When InPtRhHf (I-4m2, no. 119) is calculated with DFT-LDA (remark: doubtful: it includes the strain energy of another functional's geometry), the E_f is -0.81 eV/atom.